Simulation summary

At the r2SCAN meta-GGA level, Cd5Ag6Sr3 in Immm, #71 shows a density of 7.24 g/cm³, an energy above competing phases of 2 meV/atom, a cohesive energy of 2.26 eV/atom and a states at Fermi level of 0.42 per eV per atom.
According to rev-vdW-DF2, Sr2N in R-3m, #166 has a volume of 29 Å³/atom.
According to r2SCAN meta-GGA, IrLi4O5 in I4/m, #87 has a formation energy of -1.6 eV/atom.
At the r2SCAN meta-GGA level, the (10-1) Al2CaO4 surface in P2_1, #4 shows an ionization energy of 6.9 eV.
At the r2SCAN meta-GGA level, CdSr in Pm-3m, #221 shows a formation energy of -0.3 eV/atom.
At the HSE06 hybrid DFT level, Nb3N2 in R-3c, #167 shows a density of 8.35 g/cm³ and an energy above competing phases of 35 meV/atom.
At the r2SCAN+U+rVV10 level, Mn3K2Br8 in R-3m, #166 (remark: the magnetic order is undecided) shows a largest atomic moment of 4.57 μB, a magnetisation of 0.43 T and a lead of parallel spins over the best other order of 0.0 meV per magnetic atom.
At the r2SCAN+U level, CuMg2V2O8 in P-1 shows a volume of 12 Å³/atom.
At the Boltzmann equation in r2SCAN level, Ba5OS4 in I4 shows a mean width of the phonons, as a share of their frequency, at 300 K by the Boltzmann equation in r2SCAN of 32.14 %.
According to DFT-LDA, Ta3Ti5Ba3NaO21 in Cmc2_1, #36 has a volume of 12 Å³/atom.
According to r2SCAN meta-GGA, the (10-10) Ir2MgBa3O9 surface in P6_3/mmc, #194 has a work function of 3.0 eV.
According to r2SCAN meta-GGA, NiTaB in Cmcm, #63 has a formation energy of -0.6 eV/atom.
According to Boltzmann equation in r2SCAN, Al2CTe in I-42d has a share of the lattice thermal conductivity that is tunnelling between modes at 300 K by the Boltzmann equation in r2SCAN of 0.81 %, a ratio of the best direction's lattice thermal conductivity to the worst's at 300 K by the Boltzmann equation in r2SCAN of 1.16, a lattice thermal conductivity in its worst direction at 300 K by the Boltzmann equation in r2SCAN of 19.52 W/(m K), a mean width of the phonons, as a share of their frequency, at 300 K by the Boltzmann equation in r2SCAN of 0.49 %, a mean lattice thermal conductivity at 300 K by the Boltzmann equation in r2SCAN of 20.56 W/(m K) and a mean lattice thermal conductivity in r2SCAN at 300 K in grains of 20 nm of 4.24 W/(m K).
At the r2SCAN, from the optical spectrum level, PrSbTe in P4/nmm, #129 shows a plasma energy of the free electrons of 4.17 eV.
At the r2SCAN+rVV10 level, the (211) HgCs2AsI6 surface in Fm-3m, #225 (remark: perhaps lowered by a distortion) shows a surface energy of 0.2 J/m2.
According to r2SCAN+U, RhInF6 in R-3, #148 has a net magnetic moment of 0.0 μB/atom.